With HSE06@PBE, we obtain for an atomically thin sheet of SnBiSbS<sub>4</sub> (remark: doubtful) an ionization potential (IP) of 6.08 eV.

Calculations on an atomically thin sheet of H<sub>4</sub>MgCdO<sub>4</sub> (+4% biaxial strain in its plane) with DFT (PBEsol) yield an ionization potential (IP) of 4.32 eV.